Computed values

PBEsol gives SrPbCuO3 (space group No. 44) (at 2.5 GPa) a mean atomic volume of 14.2 Å³ per atom.

r2SCAN gives Sr2InVS6 (space group No. 25) (at 8 GPa) a mean atomic volume of 21.8 Å³ per atom.

PBE predicts that NbMn2Al (space group No. 225) (antiferromagnetic order between adjacent (110) planes) has a mass density of 7.069 g/cm3 and a ⟨d_NN⟩ of 2.598 Å.

GFN1-xTB (tight binding) gives Mo3VSe8 (space group No. 25) (under +3% shear between [001] and [010]) (remark: doubtful: it relaxed to a cell whose proportions differ from the given one's by over 8%) a D(E) averaged from about 0.4 eV below to about 0.4 eV above E_F of 0.529 states/eV per atom, an energy difference ΔE with respect to the unstrained lattice of -0.071 meV/atom and a shear stress σ_s of -0.027 GPa.